Formula	Space group	Case	Functional	Result
cubic Ir	#225	substitutional Pd (Ir site) at the 1/2⟨110⟩ dislocation of 60° character, dislocation with b = 1/2⟨110⟩ lying along ⟨110⟩ in the (111) slip plane, defect–image distance 8.1 Å along the line	DFT-PBEsol	nearest-neighbor distance of Pd in the bulk 2.73 Å; net charge on the palladium atom from Löwdin population analysis, in the bulk 0.24 e
Mo	Im-3m	Pd on Mo's site at the 1/2⟨111⟩ screw dislocation, Burgers vector 1/2⟨111⟩, line along ⟨111⟩, one defect per 8.1 Å of line	DFT-PBEsol	shortest bond length of Pd at the dislocation core 2.67 Å; q_Löwdin(Pd) at the dislocation core 0.26 e; distance from the dislocation core center to the most stable site 1.6 Å; excess Voronoi volume of the lowest-energy site, evaluated in the undecorated dislocation core 3.3 %
Co	P63/mmc	Pd on Co's site at the prismatic ⟨a⟩ edge dislocation, Burgers vector 1/3⟨11-20⟩, line along [0001], glide plane (1-100), one defect per 8.2 Å of line	RPBE	shortest bond length of Pd at the dislocation core 2.52 Å; q_Löwdin(Pd) at the dislocation core -0.04 e; Hirshfeld magnetic moment of Pd at the dislocation core 0.23 μB; distance from the dislocation core center to the most stable site 1.4 Å; excess Voronoi volume of the lowest-energy site, evaluated in the undecorated dislocation core 18.3 %